DFT results

## La2O6PdZn [R-3]
PBEsol results
directionally averaged hole effective mass (harmonic mean): 2.252 mₑ
polycrystalline shear modulus in the Voigt-Reuss-Hill approximation: 50.51 GPa
VRH Young's modulus: 137.6 GPa
c11: 252.9 GPa
c12: 144.3 GPa

## Cd5SSe3Te [Imm2]
AM05 results
directionally averaged hole effective mass (harmonic mean): 0.189 mₑ